First-principles data

reaction AlH(CH3)2* + TiF4* → AlH(CH3)2F* + TiF3* on the Al-terminated Al3Ti(110) surface | rev-vdW-DF2 | length of the breaking Ti-F bond in the transition state: 2.37 Å | forming Al-F bond distance at the TS: 2.06 Å | magnitude of the TS imaginary frequency with the slab atoms held fixed: 90 cm-1 | net Bader charge of the adsorbate at the transition state: -2.27 e | zero-point energy correction to the forward activation energy: -0.04 eV